Q: What does BEEF-vdW give for the (010) As1 Ni1 Sc2 surface (space group Amm2) (7.3 Å film) (remark: doubtful: it includes the strain energy of another functional's geometry)?
A: The surface energy is 1.6 J/m2.

Q: What does SCAN+rVV10 give for the (11-20) Mg1 Pb2 S1 Se2 surface (space group P3m1) (6.1 Å film) (remark: doubtful: it includes the strain energy of another functional's geometry)?
A: The surface energy is 0.6 J/m2.

Q: What does DFT-r2SCAN give for the (100) P2 W1 surface (space group Cmc21) (7.9 Å film)?
A: The surface energy is 2.6 J/m2.

Q: What does DFT-r2SCAN give for the (10-10) La3 Mg1 Zn4 surface (space group R-3m) (7.3 Å film)?
A: The surface energy is 1.0 J/m2.

Q: What does HSEsol give for the (110) Ag5 Mg1 Sc4 surface (space group P4/mmm) (9.4 Å film) (remark: doubtful: it includes the strain energy of another functional's geometry)?
A: The surface energy is 1.2 J/m2.

Task: estimate the HISS result for the (010) Cu1 V5 surface (space group Cmmm) (12.0 Å film) (remark: doubtful: it includes the strain energy of another functional's geometry).
Answer: surface energy 3.3 J/m2

Q: What does PBEsol+SOC give for the (100) PbFCl-type CeOCl surface (space group P4/nmm) (4.0 Å film)?
A: The surface energy is 0.5 J/m2.

Task: estimate the PET-MAD-S 1.6 (machine-learned potential) result for the (11-20) Ga1 Ru2 Sc4 Zn1 surface (space group R-3m) (6.9 Å film).
Answer: surface energy 1.6 J/m2

Q: What does DFT-HSE06 give for the (110) surface of SrLaAuGe (space group F-43m) (10.6 Å film) (remark: doubtful: it includes the strain energy of another functional's geometry)?
A: The surface energy is 0.7 J/m2.

Task: estimate the DFT-HSE06 result for the (11-20) surface of Hf2GeN (space group P63/mmc) (8.0 Å film) (remark: doubtful: it includes the strain energy of another functional's geometry).
Answer: surface energy 1.7 J/m2

Task: estimate the HSE12 result for the (100) Al2 In1 Pd8 surface (space group C2/m) (19.3 Å film) (remark: doubtful: it includes the strain energy of another functional's geometry).
Answer: surface energy 1.6 J/m2

Task: estimate the DFT-PBEsol result for the (110) NiAs-type IrSn surface (10.4 Å film).
Answer: surface energy 1.4 J/m2

Task: estimate the DFT-r2SCAN result for the (100) Si2 Ti1 W1 surface (space group Pmn21) (7.9 Å film).
Answer: surface energy 2.0 J/m2

Q: What does DFT-PBEsol give for the (100) Cd3 Hg2 S4 Se1 surface (space group I-4m2) (8.3 Å film)?
A: The surface energy is 0.3 J/m2.

Task: estimate the DFT-PBEsol result for the (100) Ge1 Mo1 Zr1 surface (space group Pnma) (10.5 Å film).
Answer: surface energy 2.9 J/m2

Q: What does DFT-HSE06 give for the (010) surface of Cd5S3SeTe (space group Imm2) (4.3 Å film)?
A: The surface energy is 0.3 J/m2.

Task: estimate the DFT-PBEsol result for the (001) surface of ScSbO4 (space group P21/c) (5.3 Å film).
Answer: surface energy 1.3 J/m2

Task: estimate the HSE12s result for the (110) surface of VCo3Ga2 (space group P4/mmm) (7.6 Å film) (remark: doubtful: it includes the strain energy of another functional's geometry).
Answer: surface energy 2.2 J/m2

Q: What does r2SCAN+SOC give for the (10-10) surface of Mg3La3PdIn2 (space group P-62m) (13.2 Å film) (remark: doubtful: it includes the strain energy of another functional's geometry)?
A: The surface energy is 1.0 J/m2.

Q: What does DFT-HSE06 give for the (11-20) Co1 Ni5 surface (space group P-6m2) (4.9 Å film) (remark: doubtful: it includes the strain energy of another functional's geometry)?
A: The surface energy is 1.6 J/m2.

Task: estimate the DFT-r2SCAN result for the (111) Nb1 W1 surface (space group Fd-3m) (7.4 Å film).
Answer: surface energy 3.2 J/m2

Q: What does DFT-HSE06 give for the (110) N5 Ti2 V2 Zr1 surface (space group I4/mmm) (8.5 Å film) (remark: doubtful: it includes the strain energy of another functional's geometry)?
A: The surface energy is 1.1 J/m2.

Q: What does DFT-PBEsol give for the (10-10) In1 Sc1 Zn1 surface (space group P-62m) (13.1 Å film)?
A: The surface energy is 1.2 J/m2.

Task: estimate the SevenNet-l3i5 (machine-learned potential) result for the (10-10) Ag1 Au2 Rh1 Sc4 surface (space group R-3m) (4.1 Å film).
Answer: surface energy 1.0 J/m2